{"formula": "RhInCu2", "sg": "Pmm2", "case": "cell parameters taken from RhAgCu2", "xc": "MS-B86bl", "theoretical energy band gap [eV]": 0.0}